Formula & Space group & Case & Functional & Remark & Result \\
\hline
amorphous In-Ga-Zn oxide (In:Ga:Zn = 4:2:3) & - & O atom (of a hydroxyl; neighbours Ga at 1.93 Å (which has 4 O), In at 2.28 Å (6 O); H at 1.010 Å; 1.01 Å from the defect) at interstitial H (charge +1; as a hydroxyl; nearest metals Ga at 2.4 Å, In at 2.7 Å, Ga at 2.8 Å, In at 2.8 Å and In at 2.8 Å) & HSE06 ΔSCF on r2SCAN geometries & a learned potential made the glass; without the cell's charged background, about 0.2 eV higher per unit of positive charge & O 1s core-level shift (CLS) from the mean O binding energy in the pristine film 1.51 eV \\
amorphous Ga-Zn oxide (Ga:Zn = 5:1) & - & O atom (neighbours Ga at 1.84 Å (which has 4 O), Ga at 1.91 Å (3 O), Ga at 1.96 Å (5 O); 3.35 Å from the defect) at an O vacancy holding one H (charge -1; as H on metal; the missing O was bonded to 3 Ga; nearest metals Ga at 1.6 Å, Ga at 1.8 Å, Ga at 2.1 Å, Ga at 3.4 Å and Ga at 3.4 Å) & HSE06 ΔSCF on r2SCAN geometries & not checked against measurements; a learned potential made the glass; metals trap two of the electrons, and in HSE06 such forms are almost never as stable as charge +1; without the cell's charged background, about 0.2 eV higher per unit of positive charge & O 1s core-level shift (CLS) from the mean O binding energy in the pristine film -0.23 eV \\
InGaZnO₄ in the amorphous phase & - & O atom (neighbours Ga at 1.86 Å (which has 5 O), Ga at 1.88 Å (4 O), In at 2.31 Å (4 O), In at 2.42 Å (6 O); 3.77 Å from the defect) at an O vacancy (charge 0; the missing O was bonded to 3 In and 1 Zn; nearest metals In at 1.7 Å, Zn at 1.7 Å, In at 2.3 Å, In at 2.6 Å and Ga at 3.6 Å) & HSE06 ΔSCF on r2SCAN geometries & not checked against measurements; a learned potential made the glass & O 1s core-level shift (CLS) from the mean O binding energy in the pristine film 0.27 eV \\
amorphous In-Ga oxide (In:Ga = 1:1) & - & O atom (neighbours Ga at 1.88 Å (which has 4 O), In at 2.21 Å (6 O), In at 2.22 Å (6 O), In at 2.36 Å (6 O)), defect-free, quenched sample 3 & r2SCAN ΔSCF & not checked against measurements; a learned potential made the glass & O 1s core-level shift (CLS) from the mean O binding energy in the pristine film 0.46 eV \\
amorphous oxide with a metal composition of In:Ga:Zn = 1:3:6 & - & O atom (neighbours Ga at 1.85 Å (which has 4 O), Zn at 1.89 Å (4 O), Zn at 1.94 Å (4 O)), melt-quench model no. 3, without defects & r2SCAN ΔSCF & not checked against measurements; a learned potential made the glass & O 1s core-level shift (CLS) from the mean O binding energy in the pristine film -0.19 eV \\
GaAs(110) with an overlayer of HfO₂ & - & O atom (bonded to 2 Hf at 1.93 to 1.94 Å with an angle of 144°; 2.6 Å into the amorphous HfO2 from the interface) in a stack & HSE06 ΔSCF & atoms' shifts narrowly missed their lab check; one small model of the interface & ΔE_B(O 1s) referenced to the average line position inside the a-HfO₂ layer -0.84 eV \\
amorphous oxide with a metal composition of In:Ga:Zn = 1:1:2 & - & O atom (neighbours Zn at 1.89 Å (which has 4 O), Ga at 1.92 Å (4 O), Ga at 1.95 Å (4 O), Zn at 2.09 Å (4 O)), melt-quench model no. 6, without defects & HSE06 ΔSCF on r2SCAN geometries & not checked against measurements; a learned potential made the glass & O 1s core-level shift (CLS) from the mean O binding energy in the pristine film 1.54 eV \\
amorphous indium gallium oxide with an atomic In:Ga ratio of 2:1 & - & O atom (neighbours Ga at 1.86 Å (which has 4 O), Ga at 1.92 Å (4 O), Ga at 1.95 Å (5 O)), melt-quench model no. 1, without defects & r2SCAN ΔSCF & not checked against measurements; a learned potential made the glass & O 1s core-level shift (CLS) from the mean O binding energy in the pristine film 0.88 eV \\
amorphous indium zinc oxide with an atomic In:Zn ratio of 1:5 & - & O atom (neighbours Zn at 1.90 Å (which has 4 O), Zn at 2.00 Å (4 O), Zn at 2.00 Å (3 O), In at 2.37 Å (6 O); 3.14 Å from the defect) at interstitial H (charge -1; as H on metal; nearest metals Zn at 1.7 Å, Zn at 1.9 Å, Zn at 2.3 Å, Zn at 2.6 Å and Zn at 3.1 Å) & r2SCAN ΔSCF & not checked against measurements; a learned potential made the glass; usually not the lowest form at this charge; without the cell's charged background, about 0.2 eV higher per unit of positive charge & O 1s core-level shift (CLS) from the mean O binding energy in the pristine film 0.11 eV \\
bare (0001)-oriented cobalt surface & - & O atom (bonded to C, and to 3 Co of the surface) of intact adsorbed MeCHO, θ = 1.19 nm⁻² & PBEsol ΔSCF on r2SCAN+rVV10 geometries & not checked against measurements & core-level O 1s binding-energy shift (relative to O bonded to C in gaseous MeCHO, after adding the adsorbate-free surface's work function) -1.82 eV \\
amorphous In2O3 & - & O atom (neighbours In at 2.01 Å (which has 6 O), In at 2.08 Å (5 O), In at 2.10 Å (5 O); 2.43 Å from the defect) at interstitial H (charge -1; as H on metal; nearest metals In at 1.8 Å, In at 1.9 Å, In at 3.2 Å, In at 3.3 Å and In at 3.4 Å) & LAK ΔSCF on r2SCAN geometries & not checked against measurements; a learned potential made the glass; usually not the lowest form at this charge; includes a lasting rearrangement of the glass; without the cell's charged background, about 0.2 eV higher per unit of positive charge & O 1s core-level shift (CLS) from the mean O binding energy in the pristine film -0.58 eV \\
amorphous oxide with a metal composition of In:Ga:Zn = 3:1:2 & - & O atom (of a hydroxyl; neighbours Zn at 1.94 Å (which has 4 O), In at 2.13 Å (4 O); H at 1.023 Å; 1.02 Å from the defect) at interstitial H (charge -1; as a hydroxyl; nearest metals Zn at 2.5 Å, Ga at 2.6 Å, Zn at 2.6 Å, Zn at 2.6 Å and In at 2.7 Å) & LAK ΔSCF on r2SCAN geometries & a learned potential made the glass; it may ionize in a larger cell; metals trap two of the electrons, and in HSE06 such forms are almost never as stable as charge +1; includes a lasting rearrangement of the glass; without the cell's charged background, about 0.2 eV higher per unit of positive charge & O 1s core-level shift (CLS) from the mean O binding energy in the pristine film 0.48 eV \\
amorphous oxide with a metal composition of In:Ga:Zn = 5:1:6 & - & O atom (neighbours In at 2.12 Å (which has 4 O), In at 2.19 Å (5 O), In at 2.26 Å (4 O), In at 2.46 Å (5 O); 2.33 Å from the defect) at an O vacancy (charge 0; the missing O was bonded to 4 In; nearest metals In at 1.5 Å, In at 2.1 Å, In at 2.2 Å, In at 2.6 Å and Zn at 3.7 Å) & LAK ΔSCF on r2SCAN geometries & not checked against measurements; a learned potential made the glass & O 1s core-level shift (CLS) from the mean O binding energy in the pristine film 0.33 eV \\
SiO2 on Ge(001) & - & O atom (bonded to 2 Ge at 1.76 Å with an angle of 137°; 0.4 Å into the Ge from the interface) in a stack & HSE06 ΔSCF & atoms' shifts narrowly missed their lab check; one small model of the interface; includes this model's interface dipole & ΔE_B(O 1s) referenced to the average line position inside the a-SiO₂ layer -2.00 eV \\
model 3 of the SiO₂/Si(001) interface & - & O atom (bonded to 2 Si at 1.63 to 1.66 Å with an angle of 130°; 3.4 Å from the defect's centre; 0.8 Å into the amorphous SiO2 from the interface) at a Si dangling bond (backed by three Si) (charge 0; spin moment 1 μB; 0.9 Å into the Si from the interface) in a stack & PBEsol ΔSCF on HSE06 geometries & atoms' shifts narrowly missed their lab check; one small model of the interface; the mean of any spin-split line & ΔBE(O 1s) vs. the interior mean of defect-free amorphous SiO₂ -1.11 eV \\
Si(110), with one H on each top Si atom & - & O atom (in Cl2HMoO2; bonded to Mo) of reacted MoO2Cl2 (turned into Cl2HMoO2 (with H from the slab, on Si)), coverage 0.80 per nm² & HSE06 ΔSCF on r2SCAN+rVV10 geometries & not checked against measurements; other products may be lower; less sure, as electrons probably drifted into a level that the hole pulls down & ΔE_B(O 1s) relative to Mo-bonded O in MoO₂Cl₂ gas -2.45 eV \\
amorphous oxide with a metal composition of In:Ga:Zn = 2:1:1 & - & O atom (of a hydroxyl; neighbours Zn at 2.00 Å (which has 5 O), In at 2.18 Å (6 O), In at 2.25 Å (6 O); H at 1.007 Å; 1.01 Å from the defect) at interstitial H (charge +1; as a hydroxyl; nearest metals Ga at 2.4 Å, In at 2.5 Å, Zn at 2.6 Å, In at 2.6 Å and Zn at 3.0 Å) & HSE06 ΔSCF on r2SCAN geometries & a learned potential made the glass; without the cell's charged background, about 0.2 eV higher per unit of positive charge & O 1s core-level shift (CLS) from the mean O binding energy in the pristine film 1.43 eV \\
amorphous indium zinc oxide with an atomic In:Zn ratio of 1:1 & - & O atom (neighbours Zn at 1.98 Å (which has 4 O), Zn at 2.00 Å (4 O), Zn at 2.06 Å (4 O), In at 2.17 Å (5 O); 2.73 Å from the defect) at an O vacancy (charge 0; the missing O was bonded to 3 In; nearest metals In at 1.8 Å, In at 1.9 Å, In at 2.7 Å, Zn at 3.0 Å and Zn at 3.3 Å) & r2SCAN ΔSCF & not checked against measurements; a learned potential made the glass & O 1s core-level shift (CLS) from the mean O binding energy in the pristine film 0.26 eV \\
HfO2 on In-terminated InP(001) & - & O atom (bonded to 2 Hf at 2.02 to 2.27 Å and 1 In at 2.17 Å; 1.6 Å into the amorphous HfO2 from the interface) in a stack & HSE06 ΔSCF & atoms' shifts narrowly missed their lab check; one small model of the interface & ΔE_B(O 1s) referenced to the average line position inside the a-HfO₂ layer -0.19 eV \\
amorphous SiO2 with 4.1 OH per nm² & - & O atom (in C3H6O; bonded to C, and to Si of the surface; accepting an H bond from O) of reacted acetone (inserted into a surface Si-O bond), coverage 0.69 per nm² & HSE06 ΔSCF on r2SCAN+rVV10 geometries & not checked against measurements; one small patch, and a learned potential made the glass; the surface is metastable, as it has a lower form; other products may be lower & core-level O 1s binding-energy shift (relative to O bonded to C in gaseous acetone) 0.62 eV \\
beta-Si3N4 & P63/m & C on Si's site next to interstitial O, charge -2, atom: O with 1 C at 1.23 Å, part of the defect & r2SCAN ΔSCF & such values missed their lab check & O 1s core-level binding energy shift relative to substitutional O on the N site in charge state +1 -4.10 eV; initial-state contribution to the O 1s core-level shift relative to substitutional O on the N site in charge state +1 -4.03 eV; final-state relaxation contribution to the O 1s BE shift (reference: O on the N sublattice at charge +1) -0.07 eV \\
rutile (TiO₂) & - & pair made of the titanium vacancy and the oxygen vacancy, charge -2, atom: O with 3 Ti at 1.77 to 2.05 Å, 4.0 Å from the defect & r2SCAN ΔSCF & such values missed their lab check & O 1s XPS chemical shift relative to the defect-free host 0.58 eV; O 1s BE shift due to initial-state effects, relative to the perfect lattice 0.40 eV; ΔE_B(O 1s) due to final-state effects (vs. the pristine host) 0.18 eV \\
amorphous indium zinc oxide with an atomic In:Zn ratio of 5:1 & - & O atom (of a hydroxyl; neighbours In at 2.14 Å (which has 5 O), Zn at 2.46 Å (5 O), In at 2.48 Å (6 O), In at 2.52 Å (6 O); H at 1.012 Å; 1.01 Å from the defect) at interstitial H (charge -1; as a hydroxyl; nearest metals In at 2.6 Å, In at 2.7 Å, In at 2.8 Å, In at 2.9 Å and In at 2.9 Å) & HSE06 ΔSCF on r2SCAN geometries & a learned potential made the glass; it may ionize in a larger cell; metals trap two of the electrons, and in HSE06 such forms are almost never as stable as charge +1; includes a lasting rearrangement of the glass; without the cell's charged background, about 0.2 eV higher per unit of positive charge & O 1s core-level shift (CLS) from the mean O binding energy in the pristine film 1.40 eV \\
hydroxylated α-Al2O3(0001), with 15.3 bridging OH per nm² & - & O atom (in C3H9HfO3; bonded to C and Hf; accepting an H bond from O; one of 3 alike) of the adsorbed product of the step O-H* + Hf(OMe)4 → O-Hf(OMe)3* + MeOH, coverage 0.73 per nm² & HSE06 ΔSCF on r2SCAN+rVV10 geometries & not checked against measurements; the product may have lower forms & O 1s core-electron binding energy shift (ΔCEBE) relative to O bonded to both C and Hf in gas-phase tetramethoxyhafnium -1.84 eV \\